Calculated properties

Crystal, System, Functional, Remark, Result
niobium in place of an nickel atom in amorphous Ni50Ta50, mean over sites, DFT-r2SCAN, not checked against measurements; a learned potential made the glass; only 2 sites gave a value; sites were chosen for an easy hop of the host's atom, binding energy to a neighbouring Ni vacancy (positive if they attract) 0.30 eV
platinum in place of an nickel atom in amorphous Ni50Ta50, mean over sites, RPBE on r²SCAN geometries, not checked against measurements; a learned potential made the glass; only 2 sites gave a value; sites were chosen for an easy hop of the host's atom, binding energy to a neighbouring Ni vacancy (positive if they attract) 0.27 eV; barrier to hop into a neighbouring Ni vacancy 1.60 eV
zinc in place of an nickel atom in amorphous Ni55W45, mean over sites, PBEsol on r²SCAN geometries, not checked against measurements; a learned potential made the glass; only 1 site gave a value; sites were chosen for an easy hop of the host's atom, binding energy to a neighbouring Ni vacancy (positive if they attract) -0.34 eV